LDA predicts that Hg4Mg2S2Te3Se (Cm) (remark: doubtful: it includes the strain energy of another functional's geometry) has a mixing energy relative to MgHg2STe2 and MgHg2SSe2 in the P3m1 structure of -3.489 meV atom⁻¹.